Simulation summary

GaAlAg2Te4 (space group Pc)
functional: GAM
energy of formation: -0.17 eV/atom

Cu2NdGeP (space group I4mm)
functional: PET-OMat-S (machine-learned potential)
remark: without LO-TO splitting
top optical phonon: 285 cm-1